First-principles data

BiSbTe3, sheet, +6% biaxial strain in its plane / LDA / theoretical bandgap energy 0.23 eV
ilmenite CdO3Sn (R-3), 3 GPa / PBE+D3(BJ) / volume per atom 13.2 Å3/atom
wurtzite GaAs (P63mc), +3.6% uniaxial strain along [11-20] / PBE / average lateral strain -0.748 %
cubic Na3Sb (Fm-3m), using the Na3As cell parameters / MACE-MPA-0 (machine-learned potential) (remark: without LO-TO splitting) / highest-frequency Γ mode without LO–TO splitting 202 cm-1